Calculated properties

[HSE12] monoclinic Zn₅S₂SeTe₂ in No. 8, (0 1 0) slab, 8.1-Å-thick slab: computed band gap = 3.34 eV